| compound | system | functional | remark | result |
|---|---|---|---|---|
| reaction Ru(cymene)(tmm)* → Ru(cyclo[C(CH(CH3)2)CHCHC(CH2)CHCH])(tmm)* + H* on Ru(0001) precovered with 1.9 tmm per nm² | 1.59 nm² cell, cymene: p-cymene, tmm: trimethylenemethane | optB88-vdW//rev-vdW-DF2 | the same calculation in rev-vdW-DF2 missed its lab check on clean surfaces' barriers; the barrier may be too high, as the path starts above the reactants' lowest state | Ea from the adsorbed reactant 1.12 eV |
| H loss from adsorbed SiHCl3 to give SiCl3* and H* on the Co/Si termination of CoSi(100) after preadsorption of 3.4 CH2CHCH2/nm² | 1.17 nm² cell | rev-vdW-DF2 | this method missed its lab check on clean surfaces' barriers; the layer rearranges into a higher form than its reference, and a lower one may exist | Ea from the adsorbed reactant 0.11 eV; transition-state energy relative to the gas-phase reactant -0.77 eV |
| reaction Ir(cod)(Cp)* → Ir(cod)* + (Cp)* on Ir(211) | cod: 1,5-cyclooctadiene | r2SCAN+rVV10//rev-vdW-DF2 | the same calculation in rev-vdW-DF2 missed its lab check; an adsorbate's ring lies on the surface, and has nearly left its metal; the path may rise further; only an estimate, as no saddle converged | Ea from the adsorbed reactant 1.43 eV |
| AlClI2(ads) → AlI2(ads) + Cl(ads) on Al-terminated Ni2Al3(10-11) | - | RPBE//rev-vdW-DF2 | - | Ea from the adsorbed reactant 0.39 eV; transition-state energy relative to the gas-phase reactant -1.57 eV |
| Hf(NH2)Br2(ad) → Hf(HBr)(NH)Br(ad) on HfN(100) (Hf/N-terminated) | - | optB88-vdW//rev-vdW-DF2 | the same calculation in rev-vdW-DF2 missed its lab check; the path's real top is probably higher; probably too high; only an estimate, as no saddle converged | Ea from the adsorbed reactant 2.29 eV |
| the reaction Ti(CH3)Cl3* → Ti(CH3)Cl2* + Cl* on Al-terminated Al3Ti(110) precovered with 17.1 Al per nm² | 1.4 nm² cell | RPBE//rev-vdW-DF2 | DFT didn't follow the whole path; the reactant is unbound in this method, so this means little | Ea from the adsorbed reactant 0.39 eV |
| reaction AlH(iPr-amd)* → AlH* + iPr-amd* on Al/Cu-terminated θ-CuAl2(101) | iPr-amd: N,N'-diisopropylacetamidinate | rev-vdW-DF2 | this method missed its lab check | Ea from the adsorbed reactant 0.82 eV |
| splitting of surface-bound PO into adsorbed oxygen and phosphorus atoms on Rh(100) | - | r2SCAN+rVV10//rev-vdW-DF2 | the same calculation in rev-vdW-DF2 missed its lab check | Ea from the adsorbed reactant 1.62 eV |
| CH3C(CH)OH(ads) → CH3C(CH)O(ads) + H(ads) on Al-terminated NiAl(100) | - | optB88-vdW//rev-vdW-DF2 | the same calculation in rev-vdW-DF2 missed its lab check | Ea from the adsorbed reactant 0.23 eV |
| reaction SiBr3CH3* → SiBr3* + CH3* on Mo/Si-terminated tetragonal MoSi2(110) | - | RPBE//rev-vdW-DF2 | - | Ea from the adsorbed reactant 1.69 eV; transition-state energy relative to the gas-phase reactant 0.96 eV |
| CH2CCHCCH2* → CH2CCHCCH* + H* on Al/Cu-terminated η2-CuAl(001) (axes b < c < a) | - | rev-vdW-DF2 | this method missed its lab check | Ea from the adsorbed reactant 1.46 eV |
| the reaction cyclo[C(CH2CH3)(SiI3)CHCHCHCH]* → (EtCp)* + SiI3* on Co/Si-terminated CoSi2(110) | - | r2SCAN+rVV10//rev-vdW-DF2 | the same calculation in rev-vdW-DF2 missed its lab check | Ea from the adsorbed reactant 0.40 eV; transition-state energy relative to the gas-phase reactant -0.91 eV |